Computed values

1. V-Al compound V₃Al (P4/mmm, tetragonal): PBEsol bulk modulus 167 GPa
2. Rb-K-Zn-Pb compound Rb₃KZn₂Pb₂ (Pm, monoclinic), on the lattice of Rb3KCd2Pb2: PET-OMAD-S (machine-learned potential) bulk modulus 8 GPa
3. rubidium(I) oxide (Rb₂O) (Fm3̄m, cubic), on the lattice of K2O: AM05 bulk modulus 50 GPa
4. Y4CGe2 (I4/mmm): SevenNet-l3i5 (machine-learned potential) bulk modulus 72 GPa